Calculated properties

At the HSE06 (partly with r²SCAN force constants) + T-matrix and Boltzmann transport level, a Fe atom occupying a Si lattice site in 4H-SiC (4H polytype, hexagonal (h) Si site, charge +1, 1 unpaired electron, no free-carrier scattering, 1e20 defects/cm³, averaged over directions) (remark: the same calculation in r2SCAN missed its lab check on dopants that give free carriers; the defect's scattering is probably a little low; leaves out scattering by the defect's spin or reorientation; from a small supercell, whose images affect the defect strongly) shows a lattice thermal conductivity (LTC) at T = 200 K of 409 W/(m K), a lattice thermal conductivity (LTC) at T = 400 K of 165 W/(m K) and a lattice thermal conductivity (LTC) at T = 600 K of 110 W/(m K).

At the r²SCAN + T-matrix and Boltzmann transport level, interstitial Cu in C in Fd-3m (charge +1, no free-carrier scattering, 1e20 defects/cm³) (remark: this method missed its lab check on dopants that give free carriers; may not be converged in the phonon mesh; rough, as a distortion around the defect is nearly unstable) shows a lattice thermal conductivity (LTC) at T = 200 K of 272 W/(m K), a lattice thermal conductivity (LTC) at T = 400 K of 298 W/(m K) and a lattice thermal conductivity (LTC) at T = 600 K of 296 W/(m K).